Computed values

## 3C-carborundum [F-43m, cubic]
PBE+D3(BJ) results
electron band mass: 0.29 m₀
measured: electron mass 0.31 m_e (zincblende)